{"compound": "beta-FeSi2", "method": "BEEF-vdW", "remark": "doubtful: it includes the strain energy of another functional's geometry", "ΔH_f [eV/atom]": -0.4, "observed": "formation enthalpy = -18.6 kcal/mol (298 K)"}